N interstitial at the (011) twin boundary of MnP-type NiSi, areal solute density 1.51 atoms/nm²
functional: r²SCAN
QTAIM (Bader) atomic charge of the N solute: -2.27 e
additional expansion perpendicular to the boundary plane vs. the clean boundary: 0.09 Å